DFT results

Compound  Case  Functional  Remark  Result
gas-phase reaction MnCp(CO)2(PMe3) → MnCp(CO)2 + PMe3  -  a collision-limit estimate on CCSD(T)//PBE0-D3(BJ)  not checked against measurements; a ground state's spin is unsure  log₁₀ of the upper-bound high-pressure-limit rate coefficient in s⁻¹ at 200 °C -6.0; log₁₀ of the upper-bound high-pressure-limit rate coefficient in s⁻¹ at 300 °C -1.3; log₁₀ of the upper-bound high-pressure-limit rate coefficient in s⁻¹ at 400 °C 1.9
HCOOH* dissociation to COOH* + H* on F/Mo(110) with 7.1 F atoms/nm²  slab area 1.12 × 10⁻¹⁴ cm² per cell  harmonic transition-state theory on optB88-vdW//rev-vdW-DF2  the same calculation in rev-vdW-DF2 missed its lab check on clean surfaces' barriers; the barrier may be too high, as the path starts above the reactants' lowest state; the layer rearranges into a higher form than its reference, and a lower one may exist; any barrier to entering the layer is left out  log10 of the reactive sticking probability at 300 °C, assuming no blocking by the layer 0.0
amorphous InGaZnO_x (In/Ga/Zn molar ratio 3/2/1)  O atom (bonded to 3 In and 1 Zn; 3.95 Å from the defect) at an O vacancy holding two H (charge +2; as one H on metal and a hydroxyl; the missing O was bonded to 2 In, 1 Ga and 1 Zn; nearest metals Ga at 1.9 Å, Zn at 2.4 Å, In at 2.7 Å, In at 3.0 Å and In at 3.7 Å)  DFT (r2SCAN)  such values missed their lab check; a learned potential made the glass  oxygen-17 quadrupolar coupling C_Q 1.72 MHz; η$_Q$ 0.56
AlH$_2$I* → AlH$_2$* + I* on Al/Ni-terminated NiAl(110)  -  RPBE//rev-vdW-DF2  -  activation energy from the adsorbed reactant 0.23 eV; transition-state energy referenced to the vapor-phase reactant -1.24 eV
wurtzite-type ZnO with magnesium substituted on 33.3% of the cation sites  (0001) epitaxial film, -1% biaxial strain, alloy modeled by one Zn$_{32}$Mg$_{16}$O$_{48}$ SQS  r2SCAN+rVV10  not checked against measurements  ε$_{11}$^S (static, ⊥ c) 7.15; ε$_{zz}$ (static, z ∥ c) at constant strain 7.96
elementary step CH$_3$N* → CH$_2$N* + H* on the Ru/Si-terminated (110) surface of RuSi in the CsCl structure type  -  harmonic transition-state theory on optB88-vdW//rev-vdW-DF2  the same calculation in rev-vdW-DF2 missed its lab check on barriers  log10 k$_{fwd}$ (s⁻¹) at 200 °C 3.7; log10 k$_{fwd}$ (s⁻¹) at 300 °C 5.3; log10 k$_{fwd}$ (s⁻¹) at 400 °C 6.4; log₁₀(k_−1/s⁻¹), reverse step, per site with θ = 1 for each reacting adsorbate, T = 300 °C 6.9
α-cristobalite SiO2(101) with 4.9 single silanols per nm²  gain peak (mostly the C-O stretch of CO bonded to Mo; the 2nd highest in wavenumber of 4 such) in the infrared difference spectrum (after less before, reacting groups only, field normal to the surface, 20 cm-1 line width) of the step Mo(CO)6 → Mo(CO)5* + CO, 1.6 nm² cell  r2SCAN+rVV10  such values missed their lab check in r2SCAN+rVV10; the product may have lower forms  harmonic vibrational frequency 2017 cm^-1
molybdenum–iodine neutral-atom pair in isolation  lowest-energy electronic solution found, vs. two non-interacting atoms  scalar-relativistic PBE0  not checked against measurements  E$_{int}$ at R = 2.4 Å -2.482 eV
the gas-phase dissociative ionization e⁻ + GeHEt2 → GeEt2 + H⁺ + 2 e⁻  -  r2SCAN-D4//ωB97X-D3(BJ)  not checked against measurements  thermochemical onset at 0 K 16.06 eV
ZrO$_2$ (T phase, P42/nmc symmetry)  -3% biaxial strain relative to the polar phase's (111) plane, lowest-energy orientation for this phase  DFT (r2SCAN)  the same calculation in r2SCAN+rVV10 missed its lab check; the tetragonal cell is distorted, and is tetragonal only on average  ΔE relative to the polar Pca2_1 film -43.3 meV per formula unit
β-Si3N4(0001) with 6.0 NH2 and 6.0 NH per nm²  band of the rock of NH2 bonded to Si (one mode per cell) at the reacting site after the step N-H* + SiH3(NiPr2) → N-SiH3* + HNiPr2, 1.5 nm² cell  DFT-PBEsol  such values missed their lab check in r2SCAN+rVV10; the product may have lower forms; less sure, as it couples to atoms that were held  harmonic vibrational frequency 846 cm^-1
2×1 reconstruction of the clean Si(001) surface  neutral P atom on Si's site, slab model with a 2.36 nm² lateral cell  r2SCAN+rVV10  -  average bond length between a P atom in the sixth atomic layer and its host neighbors 2.34 angstrom; mean length of the P atom's bonds to the host (in the ninth atomic layer) 2.34 Å
alpha-GaN  defect pair of a P-for-N substitution and a B-for-Ga substitution, minimum-energy configuration at every charge state  DD-r2SCAN  not checked against measurements  defect relaxation volume for q = 0 1.6 Å³; formation energy sensitivity to equibiaxial tensile strain in the (001) plane for the defect with charge 0, ∂E$_{form}$/∂ε -33 meV/%; lowest slope of formation energy vs. tensile strain among defect orientations, uniaxial stress along [100], charge 0 -28 meV/%; strain sensitivity of the defect formation energy under [100] uniaxial tensile stress, signed maximum over orientations (q = 0) 23 meV/%
bare Co(0001) as against amorphous SiO$_2$ with 4.1 × 10¹⁴ OH/cm²  initial uptake of HfCl4 after the inhibitor ethanol (100 Pa; a layer with a one-molecule gap in each cell wherever it stays), gas-phase precursor at a pressure of 10 Pa  transition-state theory on rev-vdW-DF2//r2SCAN+rVV10 (no better than guessing on published processes)  this method missed its lab check on sticking probabilities; first steps on ideal surfaces, not a film's selectivity; one patch of a glass that a learned potential made; the slab has a lower form; this approach missed its lab check on selectivity; uptake on Co(0001) is rough  log10(R_Co(0001)/R_SiO$_2$) for uptake at 250 °C -5.8
amorphous Al2O3 with 7.2 OH per nm²  reaction O-H* + WF6 → O-WF5* + HF at a full inhibitor layer of acetic acid (bound by AcOH + OH* → C2H3O2* + H2O; 5.4 per nm²), 1.11 nm² cell, gas at 10 Pa  transition-state theory on optB88-vdW//r2SCAN+rVV10  not checked against measurements; an unconfirmed saddle; one patch of a glass that a learned potential made; the reference layer relaxed to a lower form; the slab has a lower form; with estimated vibrations  Arrhenius activation energy for reaction from the adsorbed state (400 °C) 2.50 eV; decadic logarithm of the rate coefficient in s⁻¹ for reaction out of the adsorbed state at 400 °C -5.5; log10 of the reactive sticking coefficient at 400 °C -20.7
amorphous InGaZnO_x (In/Ga/Zn molar ratio 3/1/2)  O atom (bonded to 3 Ga at 1.87 to 2.01 Å), quenched structure 3, no defects  LAK on r2SCAN geometries  such values missed their lab check; a learned potential made the glass  oxygen-17 quadrupolar coupling C_Q 4.77 MHz